Computed values

melt-quenched amorphous InGaZnO4 (quench rate 3 K/ps), Zn atom (neighbours O at 1.89, 1.92, 1.95 and 2.08 Å; nearest metal Ga at 3.15 Å; 2.8 Å from the defect) at interstitial H (charge 0; as H on metal; nearest metals Zn at 1.7 Å, Ga at 2.1 Å, Zn at 2.8 Å, Ga at 3.2 Å and In at 3.4 Å) by HSE06 on r2SCAN geometries (remark: a learned potential made the glass; this form is never the stable one in HSE06) → s-orbital spin population in the atom's PAW sphere -0.001 electrons, spin-up minus spin-down p occupancy of the atom's PAW sphere -0.001 electrons, d component of the site-projected spin magnetisation (PAW sphere) 0.000 electrons
amorphous mixed oxide of indium, gallium and zinc in the atomic proportions 2:1:3, H atom (neighbours Zn at 1.83 Å (which has 4 O), Zn at 1.88 Å (4 O); nearest O at 2.20 and 2.26 Å) with the most spin in its sphere at interstitial H (charge 0; as H on metal; nearest metals Zn at 1.8 Å, Zn at 1.9 Å, Zn at 2.6 Å, Ga at 2.6 Å and Zn at 3.0 Å) by LAK on r2SCAN geometries (remark: a learned potential made the glass; the structure isn't a minimum in HSE06; this form is never the stable one in HSE06) → s-orbital spin population in the atom's PAW sphere 0.240 electrons